- wurtzite gallium nitride, F_N-Va_Ga associate, charge +2, spin 3/2, about Cs symmetry, nucleus: Ga with 4 N at 1.93 to 1.95 Å, 1.94 Å from the atom with the most spin, mean of 2 alike: DD-PBE0 on HSE06 geometries (remark: a state with opposed spins is lower; the ground state is unsure) ⁶⁹Ga nuclear quadrupole coupling eQV_zz/h 12.4 MHz, N↑ − N↓ in the atom's Voronoi cell -0.004 electrons
- beta-gallium oxide, C_i, charge +3, spin 1/2, about Cs symmetry, nucleus: Ga with 6 O at 1.92 to 2.10 Å, 4.59 Å from the atom with the most spin: DD-PBE0 on HSE06 geometries (remark: this charge is never the stable one) ⁶⁹Ga nuclear quadrupole coupling eQV_zz/h 14.6 MHz, N↑ − N↓ in the atom's Voronoi cell 0.002 electrons
- IGZO (InGaZnO4) (#10), Cr_Ga, Ga and Zn ordered in rows, charge 0, spin 3/2, about Cs symmetry, nucleus: Ga with 5 O at 1.90 to 2.14 Å, 3.06 Å from the atom with the most spin: DD-PBE0 on HSE06 geometries ⁶⁹Ga nuclear quadrupole coupling eQV_zz/h 7.01 MHz, N↑ − N↓ in the atom's Voronoi cell 0.006 electrons